Calculated properties

r²SCAN+rVV10 predicts that SnS2 (tin(IV) sulfide) (space group No. 164) (1T, tension along [2-1-10], other stresses relaxed) (remark: past the first instability in r2SCAN+rVV10) has an interatomic distance of the most elongated Sn-S neighbor pair at 17.5% strain in tension of 2.759 Å, an interatomic distance of the most elongated Sn-S neighbor pair at 20% strain in tension of 2.790 Å, an interatomic distance of the most elongated Sn-S neighbor pair at 22.5% strain in tension of 2.821 Å, an interatomic distance of the most elongated Sn-S neighbor pair at 25% strain in tension of 2.853 Å, an interatomic distance of the most elongated Sn-S neighbor pair at 27.5% strain in tension of 2.885 Å and an interatomic distance of the most elongated Sn-S neighbor pair at 30% strain in tension of 2.919 Å.